{"compound": "amorphous-phase InGaZnO4", "system": "O atom (bonded to 3 In; 2.88 Å from the defect) at an O vacancy holding one H (charge +1; as H on metal; the missing O was bonded to 3 In and 1 Ga; nearest metals Ga at 1.9 Å, In at 2.2 Å, In at 2.4 Å, In at 2.6 Å and Ga at 3.6 Å)", "method": "r2SCAN", "remark": "such values missed their lab check; a learned potential made the glass", "electric quadrupole coupling constant C_Q of the O-17 nucleus [MHz]": 4.18, "η (EFG)": 0.56}
{"compound": "gaseous Ru(PhEt)⁻", "system": "anion of: (ethylbenzene)ruthenium", "method": "ωB97M-V//ωB97X-D3(BJ)", "spin multiplicity of the lowest electronic state": 4}
{"compound": "HfO2 on In-terminated InAs(001)", "system": "model's 15 Hf atoms bonded to seven O in the amorphous HfO2 in a stack", "method": "PBEsol on HSE06 geometries", "remark": "atoms' shifts narrowly missed their lab check; one small model of the interface; the frozen core made Hf's shifts 21% too large in test molecules", "average initial-state Hf 4f core-level shift relative to the mean binding energy inside the amorphous HfO2 [eV]": 0.03, "lower end of the range of initial-state Hf 4f binding energy shifts from the average line inside the amorphous HfO2 [eV]": -0.55, "maximum initial-state Hf 4f core-level shift relative to the mean line inside the amorphous HfO2 [eV]": 0.63}
{"compound": "appearance of Be⁺ from gas-phase BeCl under electron impact (co-products: Cl + 2 e⁻)", "method": "ωB97M-V//ωB97X-D3(BJ)", "remark": "not checked against measurements", "thermodynamic threshold energy at 0 K [eV]": 12.89}